DFT results

When Te(S) (site 2 of 3) in monoclinic V₂Pt₂S₃Se₅ (Cm) (sublattice concentration 1/6) is calculated with r2SCAN+D3(BJ), the energy of substitution is 0.84 eV.
We ran rVV10 on a two-dimensional crystal of orthorhombic ZrSnSe₄ (Pmn2₁) (1 ML) and found that its formation energy from the elements is -0.65 eV atom⁻¹.
We ran hybrid DFT (HSE06) on Vac(O)× (site 1 of 3) in monoclinic RhPO₅ (C2/c) (28-atom supercell) and found that its DOS near EF (about ±0.4 eV) is 0.095 states/eV per atom, its spin polarization P close to the Fermi level is -97.82 %, its net spin magnetic moment per cell is 4 μB and its largest atomic spin magnetic moment is 0.665 μB.
When the (001) facet of tetragonal Na₃SbS₄ (10.8 Å thick film) is calculated with DFT-LDA, the ionization potential is 6.17 eV.